At the DFT-PBE level, Sr3Sc4O9 in R3 shows a net magnetic moment μ of 0.0 Bohr magnetons per atom.
According to DFT-PBE, ScNiB$_4$ in Cmmm has a net magnetic moment μ of 0.0 Bohr magnetons per atom.
At the r2SCAN+rVV10 level, K$_2$S$_2$O$_7$ in C2 shows a net magnetic moment μ of 0.0 Bohr magnetons per atom.
At the r2SCAN+rVV10 level, Pb$_2$HgF$_6$ in I4/mmm shows a net magnetic moment μ of 0.0 Bohr magnetons per atom.
At the r2SCAN+rVV10 level, BaSrNbMoO$_6$ in I$\bar{4}$ shows a net magnetic moment μ of 0.0 Bohr magnetons per atom.
At the r2SCAN+rVV10 level, Pt$_2$SeI$_2$ in I$\bar{4}$m2 shows a net magnetic moment μ of 0.0 Bohr magnetons per atom.
According to r2SCAN+rVV10, SnBrF in P4/nmm has a net magnetic moment μ of 0.0 Bohr magnetons per atom.
At the r2SCAN+rVV10 level, H4Si6CO12 in R-3m shows a net magnetic moment μ of 0.0 Bohr magnetons per atom.
At the r2SCAN+rVV10 level, KNiP in P4/nmm shows a net magnetic moment μ of 0.0 Bohr magnetons per atom.
At the DFT-r2SCAN level, AcPtGe in I4$_1$md shows a net magnetic moment μ of 0.0 Bohr magnetons per atom.
At the r2SCAN+U level, NaFe$_3$TiO$_7$ in C2 shows a net magnetic moment μ of 0.0 Bohr magnetons per atom.
At the DFT-PBE level, orthorhombic GeS in Pnma shows a net magnetic moment μ of 0.0 Bohr magnetons per atom.
At the r2SCAN+rVV10 level, I$_2$O$_5$ in P2$_1$/c shows a net magnetic moment μ of 0.0 Bohr magnetons per atom.
At the DFT-r2SCAN level, Pa$_3$Au in Cccm shows a net magnetic moment μ of 0.0 Bohr magnetons per atom.
At the DFT-PBE level, CsNa$_2$MnS$_4$ in I$\bar{4}$2m shows a net magnetic moment μ of 0.0 Bohr magnetons per atom.
According to DFT-PBE, KNi$_2$In$_9$ in P6/mmm has a net magnetic moment μ of 0.0 Bohr magnetons per atom.